Simulation summary

MgRh2In (Fm-3m) by r²SCAN -> bulk modulus B_0 155 GPa
ZnTa2C (R3m) by PET-OMat-S (machine-learned potential) -> bulk modulus B_0 161 GPa
A7 P (R-3m) by PET-OMAD-S (machine-learned potential) -> bulk modulus B_0 71 GPa [experiment: bulk modulus = 46 GPa (rhombohedral, powder, high-pressure phase, extrapolated to zero pressure, diamond anvil XRD)]
ordered In0.2Ga0.8N (R3m) by GFN1-xTB (tight binding) -> bulk modulus B_0 94 GPa